DFT results

Within LDA, Ba₂RhAgN (P4/mmm) is found to have a mean density of states in a window of roughly ±0.4 eV centred on E_F of 0.410 states/eV per atom.
CeNiB₄ (I4/mmm) was studied in rVV10, where its mean density of states in a window of roughly ±0.4 eV centred on E_F equals 0.995 states/eV per atom.